Computed values

r2SCAN run on O3-NaScO2 finished: optical permittivity ε_opt = 3.56, frequency of the lowest-lying optic mode at the zone centre = 172 cm⁻¹, frequency of the highest optical mode at the Γ point (LO–TO splitting included) = 659 cm⁻¹, mean polar phonon frequency = 305 cm⁻¹
Boltzmann equation in r2SCAN run on inverse trirutile Mn2TeO6 (P4_2/mnm, #136) finished: Wigner coherence term as a fraction of the total lattice thermal conductivity at 300 K (r2SCAN, Boltzmann transport) = 4.00 %, mean relative phonon linewidth at 300 K (BTE, r2SCAN) = 1.30 %